Simulation summary

r2SCAN gives an extra O atom in amorphous WSi2 (in one cell, at the highest saddle of the easiest endless path, with nearby atoms Si 1.71, Si 1.97, W 2.24 Å away) (remark: a learned potential made the glass) a ν_imag of O, frozen host, lowest of three modes of 145 cm^-1, a middle of the three O normal-mode frequencies in a rigid host of 360 cm^-1 and a highest of the three O vibrational frequencies with host atoms fixed of 629 cm^-1.
r2SCAN gives an excess oxygen atom in a-Ti60Ni40 (in one cell, at the highest saddle of the easiest endless path, with nearby atoms Ti 1.88, Ti 1.94, Ti 1.97, Ni 2.17 Å away) (remark: a learned potential made the glass) a ν_imag of O, frozen host, lowest of three modes of 194 cm^-1, a middle of the three O normal-mode frequencies in a rigid host of 480 cm^-1 and a highest of the three O vibrational frequencies with host atoms fixed of 542 cm^-1.